Computed values

| compound | space group | system | method | remark | result |
|---|---|---|---|---|---|
| MnVO<sub>4</sub> | Cmcm | under uniaxial strain of -3% in the [100] direction | LDA | - | net magnetic moment μ 0.3 μ_B/atom |
| ordered Si<sub>0.5</sub>Ge<sub>0.25</sub>Sn<sub>0.25</sub> | P-4m2 | +1% biaxial strain parallel to (001) | revPBE | - | E(ε) − E(0) 1.721 meV per atom; average in-plane stress (tensile positive) 1.060 GPa |
| HfNi<sub>2</sub>Si<sub>2</sub> | I4/mmm | +2% biaxial strain parallel to (001) | PBEsol | - | lattice constant a 3.785 Å; unit cell dimension c 9.402 Å; density 8.680 g/cm3; mean nearest-neighbour distance 2.377 Å; d<sub>min</sub>(Ni–first shell) 2.243 Å; longest Ni bond length in the first coordination shell 2.243 Å |
| Pb4SSeTe2 | P2/m | +3.6% shear strain between [100] and [010] | LDA | doubtful: the gap is so narrow that the bands may be crossed or inverted | computed smallest direct gap 0.046 eV |
| Sc<sub>2</sub>AlN<sub>3</sub> | Immm | +1% biaxial strain parallel to (001) | MS2 | doubtful | average electron effective mass 0.34 m0 |
| In5P3As2 | R3m | - | PET-OMAD-S (machine-learned potential) | without LO-TO splitting | highest Γ-point phonon frequency 323 cm⁻¹ |
| LiNaTa<sub>2</sub>O<sub>6</sub> | R3 | - | PBEsol | doubtful | average electron effective mass 0.85 m0 |
| Y<sub>2</sub>ScGaAlN<sub>5</sub> | Cm | under uniaxial strain of -0.75% in the [100] direction | PBEsol | - | volume 12 A^3/atom |
| Mg<sub>6</sub>SSe<sub>5</sub> | P3m1 | - | PET-MAD-S 1.6 (machine-learned potential) | - | G<sub>VRH</sub> 17.47 GPa; VRH Young's modulus 46.81 GPa; C<sub>11</sub> 74.79 GPa; C<sub>12</sub> 38.13 GPa; C<sub>13</sub> 35.09 GPa; C<sub>33</sub> 73.16 GPa |
| WNbSe<sub>2</sub>Te<sub>2</sub> | P3m1 | - | LDA | doubtful: it includes the strain energy of another functional's geometry | formation enthalpy -0.5 eV/atom |
| AlIn<sub>4</sub>GaS<sub>6</sub> | - | freestanding sheet, same cell size and shape as AlIn<sub>4</sub>GaSe<sub>6</sub> | HSE06@PBE | doubtful | E<sub>vac</sub> − E<sub>CBM</sub> 4.7 eV |
| GeSi<sub>2</sub>O<sub>6</sub> | C2 | -0.5% biaxial strain parallel to (001) | HSE06@PBE | - | computed band gap 6.5 eV |
| CuIr<sub>2</sub>P<sub>2</sub>I<sub>2</sub> | F-43m | - | r2SCAN | doubtful | near-Fermi-level density of states (DOS, window half-width ≈ 0.4 eV) 0.502 states/eV per atom |
| Sn<sub>7</sub>Si<sub>5</sub> | P3m1 | under uniaxial strain of -1.2% in the [11-20] direction | PBEsol | - | mean lateral strain ε<sub>lat</sub> 0.366 % |
| Cu<sub>3</sub>Se<sub>2</sub> | P-42<sub>1</sub>m | shear strain of +6.75% between the [001] and [110] directions | PBEsol | doubtful | shear stress 1.695 GPa |
| Ga<sub>2</sub>AlP<sub>3</sub> | P3m1 | - | PBEsol | - | density 3.550 g/cm3; mean nearest-neighbour distance 2.357 Å; lattice constant a 3.853 Å; unit cell dimension c 9.436 Å; average of the 4 shortest interatomic distances from the Ga site 2.358 Å |